DFT results

| Crystal | Symmetry | Case | Functional | Result |
|---|---|---|---|---|
| L12 trinickel silicide | - | +4.5% shear deformation between [110] and [001] | r²SCAN | lowest optical-branch frequency at the BZ center (negative for an imaginary mode) 200.5 cm-1 |
| B2GaNSb2 | P3m1 | - | GGA-PBEsol | lowest optical-branch frequency at the BZ center (negative for an imaginary mode) 68.91 cm-1 |
| BaSi6N8O | Imm2 | at 9 GPa | GGA-PBEsol | lowest optical-branch frequency at the BZ center (negative for an imaginary mode) 63.53 cm-1; relative permittivity εr (electronic contribution, averaged over directions) 4.306; orientationally averaged refractive index in the long-wavelength limit 2.075 |
| CsI2In | R-3m | - | GGA-PBEsol | lowest optical-branch frequency at the BZ center (negative for an imaginary mode) 40.20 cm-1; relative permittivity εr (electronic contribution, averaged over directions) 4.313; orientationally averaged refractive index in the long-wavelength limit 2.077; linear birefringence (e-ray index minus o-ray index) -0.134 |